First-principles data

When Sc<sub>6</sub>AsP<sub>2</sub>Se<sub>3</sub> (space group No. 12) is calculated with PET-MAD-S 1.6 (machine-learned potential), the energy of formation is -1.76 eV/atom.
When Ga4PAs2Sb (space group P-4m2) is calculated with GGA-PBEsol, the energy of formation is -0.25 eV/atom.
We ran SevenNet-l3i5 (machine-learned potential) on scandium niobium silicide (Sc<sub>2</sub>NbSi<sub>2</sub>) (space group No. 127) and found that its energy of formation is -0.73 eV/atom.
We ran r²SCAN on CaIn3 (space group Pm-3m) and found that its energy of formation is -0.41 eV/atom.
We ran MACE-MPA-0 (machine-learned potential) on lithium titanium telluride (LiTiTe<sub>2</sub>) (space group No. 164) and found that its energy of formation is -0.85 eV/atom.
We ran GGA-PBEsol on A15 PtNb<sub>3</sub> (space group No. 223) and found that its energy of formation is -0.43 eV/atom.
We ran mBEEF on HfSiC<sub>2</sub> (space group No. 31) (remark: doubtful: it includes the strain energy of another functional's geometry) and found that its energy of formation is -0.27 eV/atom.
We ran GGA-PBEsol on Zn<sub>2</sub>KBO<sub>3</sub>Br<sub>2</sub> (space group No. 155) and found that its energy of formation is -1.80 eV/atom.
We ran GGA-PBEsol on MgHg4S5 (space group R3m) and found that its energy of formation is -0.44 eV/atom.
When AuAsO<sub>4</sub> (space group No. 82) is calculated with MACE-MPA-0 (machine-learned potential), the energy of formation is -0.81 eV/atom.
When Zn<sub>3</sub>Rh<sub>3</sub>Ir<sub>3</sub>V<sub>2</sub>Ta (space group No. 44) is calculated with HSE06, the energy of formation is -0.65 eV/atom.
When cadmium mercury selenide (Cd<sub>4</sub>HgSe<sub>5</sub>) (space group No. 160) is calculated with MACE-MPA-0+D3(BJ) (machine-learned potential), the energy of formation is -0.50 eV/atom.
We ran vdW-DF2 on LaCoGa5 (space group P4/mmm) and found that its energy of formation is -0.30 eV/atom.
When the Hf-Nb-Mg-In compound Hf<sub>4</sub>Nb<sub>4</sub>MgIn (space group No. 65) is calculated with r²SCAN, the energy of formation is -0.08 eV/atom.
We ran MACE-MPA-0 (machine-learned potential) on magnesium lead tin telluride (Mg<sub>2</sub>PbSnTe<sub>4</sub>) (space group No. 25) and found that its energy of formation is -0.58 eV/atom.
We ran HSE06 on sodium tin zirconium sulfide (Na<sub>2</sub>SnZrS<sub>4</sub>) (space group No. 10) and found that its energy of formation is -1.26 eV/atom.